Computed values

Calculations on I_Se in CsSnSe3 (P-1) (site 2i at 0.34 0.21 0.95, in the growth that favours it most) with r2SCAN+rVV10 with HSE06 band edges yield a charge-state +1 formation energy (E_F at the VB maximum) of -0.06 eV and a charge-state -1 formation energy (E_F at the VB maximum) of 2.98 eV.
With HSE06, we obtain for V_Ta in Ba2YTaO6 (Fm-3m) (remark: The perfect crystal gains by a distortion that a defect or a carrier set off in another calculation, so it is probably unstable at 0 K, and these numbers are for the undistorted form) a (2+/3+) defect level above the top of the valence band of 1.11 eV, a (2+/3+) defect level below the bottom of the conduction band of 3.85 eV, a (-/2+) defect level above the top of the valence band of 1.53 eV and a (-/2+) defect level below the bottom of the conduction band of 3.43 eV.
With r2SCAN with HSE06 band edges, we obtain for O_Cl in Suzuki-type Na6CdCl8 (site 24e at 0.24 0 0) a (+/2+) defect level above the top of the valence band of 0.07 eV, a (+/2+) defect level below the bottom of the conduction band of 5.52 eV, a (0/+) defect level above the top of the valence band of 1.69 eV, a (0/+) defect level below the bottom of the conduction band of 3.91 eV, a (-/0) defect level above the top of the valence band of 2.62 eV and a (-/0) defect level below the bottom of the conduction band of 2.97 eV.
Calculations on a (101) slab of YCuS2 (Pnma) (outermost layer S, subsurface Cu, from the bulk band edges) with r2SCAN yield an IP of 5.53 eV.
With HSE06, we obtain for Sc on Hf's site next to interstitial H in monoclinic HfO2 (P21/c) a spin magnetic moment in the +1 charge state of 1 μB, a spin magnetic moment in the 0 charge state of 0 μB and a spin magnetic moment in the -2 charge state of 0 μB.
Calculations on the (100) surface of Ba2Ti6O13 (C2/m) (ending in half a plane of O over Ba, from the bulk band edges) with HSE06 yield an electron affinity (EA) of 1.95 eV.
Calculations on a (100) slab of Sc4Co7Ge6 (Im-3m) (outermost layer a half-occupied layer of Sc4Co2, subsurface Ge) with r2SCAN yield a shift of the outer Sc atoms toward the vacuum, relative to the slab midplane of -0.24 Å and a shift of the outer Co atoms toward the vacuum, relative to the slab midplane of -0.23 Å.
With r2SCAN with HSE06 band edges, we obtain for V_Si in Mg3Si6P8 (P4332) (remark: further charges may be stable) a (+/2+) defect level above the top of the valence band of 0.39 eV, a (+/2+) defect level below the bottom of the conduction band of 2.30 eV, a (0/+) defect level above the top of the valence band of 0.81 eV, a (0/+) defect level below the bottom of the conduction band of 1.87 eV, a (2-/0) defect level above the top of the valence band of 2.05 eV and a (2-/0) defect level below the bottom of the conduction band of 0.64 eV.
Calculations on Si_Al in ordered In0.75Al0.25Sb (I-42m) with HSE06 yield a (0/+) defect level above the top of the valence band of 0.83 eV and a (0/+) defect level below the bottom of the conduction band of 0.00 eV.
Calculations on Mo_V in zircon-type ScVO4 (I41/amd) with DD-RSH-CAM (remark: further charges may be stable) yield a zero-phonon energy for hole capture at a centre of charge 0 of 4.49 eV, a reorganization energy for hole capture by the q = 0 defect of 1.43 eV, an average phonon energy for hole capture in charge state 0 of 87 meV, a lower bound on the Huang–Rhys factor S for hole capture in charge state 0 of 16.4, a classical activation barrier to radiationless hole capture at a centre of charge 0 of 1.63 eV and a peak emission energy E_em for hole capture at charge 0 (if radiative) of 3.05 eV.
Calculations on the (010) surface of perovskite MnVO3 (Pnma) (ending in MnO over O) with r2SCAN yield a WF of 3.90 eV.
With r2SCAN, we obtain for a (100) slab of WMnB (Pnma) (outermost layer B, subsurface Mn) a m_loc of the uppermost Mn sites of 3.18 μB.
Calculations on a (10-12) slab of BiGeTe3 (P-31m) (outermost layer Te, subsurface BiGe, Te, Te and Te, from the bulk band edges) with r2SCAN+rVV10 yield an electron affinity (EA) of 4.45 eV.
Calculations on the (010) surface of SrCaSnN (Cmcm) (ending in Sn over Sn and, on the other side, ending in Sr over N) with r2SCAN yield a surface energy averaged over both terminations of 0.92 J m-2 and a mean direction-averaged surface stress (tensile positive) of 0.9 N/m.
With r2SCAN, we obtain for CuGe2As3 (Imm2) a volume of 22.0 Å^3/atom.
Calculations on a (001) slab of Cu2MgSiSe4 (I-42m) (outermost layer a half-occupied layer of Cu, subsurface 2 Se, from the bulk band edges) with r2SCAN yield an IP of 4.85 eV.
With r2SCAN, we obtain for a (0001) slab of η-MgZn2 (P63/mmc) (outermost layer 3 Zn, subsurface Mg) a WF of 4.58 eV.
With r2SCAN+U+rVV10, we obtain for a (110) slab of Rb2MnCl4 (I4/mmm) (outermost layer a half-occupied layer of Cl, subsurface Rb2MnCl2, from the bulk band edges) an IP of 6.81 eV.
Calculations on NaNb2PS10 (C2/c) with r2SCAN+rVV10 yield an exfoliation energy per unit area of 18.1 meV Å⁻², an E_exf per atom of 32 meV per atom, a monolayer ionization energy of 5.44 eV and a depth of the monolayer conduction band minimum below the vacuum level of 3.58 eV.
With r2SCAN with HSE06 band edges, we obtain for Zr_La in LaGaOS2 (Pbcm) a (0/+) defect level above the top of the valence band of 1.94 eV, a (0/+) defect level below the bottom of the conduction band of 1.10 eV, a (-/0) defect level above the top of the valence band of 2.41 eV and a (-/0) defect level below the bottom of the conduction band of 0.63 eV.
With r2SCAN+rVV10 with HSE06 band edges, we obtain for C_O in LiTlHPO3 (C2) (site 4c at 0.14 0.19 0.27) a (2+/3+) defect level above the top of the valence band of 0.69 eV, a (2+/3+) defect level below the bottom of the conduction band of 4.45 eV, a (+/2+) defect level above the top of the valence band of 1.42 eV, a (+/2+) defect level below the bottom of the conduction band of 3.72 eV, a (0/+) defect level above the top of the valence band of 1.99 eV and a (0/+) defect level below the bottom of the conduction band of 3.15 eV.
Calculations on Cl_S-W_Mo in molybdenite (MoS2) (P63/mmc) with HSE06 (remark: shallow levels aren't counted) yield a highest stable charge state of 1 e and a lowest stable charge state of 0 e.
Calculations on V_Ag in Ag2MgGeO4 (I-4) (site 2c at 0 0.5 0.25, in equilibrium with the phases into which the crystal would decompose) with r2SCAN with HSE06 band edges (remark: further charges may be stable) yield a midgap formation energy of 1.10 eV.
Calculations on V_O^× in Bi5Ru2O12 (C2/m) (site 8j at 0.15 0.25 0.08, O-rich) with r2SCAN yield a formation enthalpy of 1.97 eV.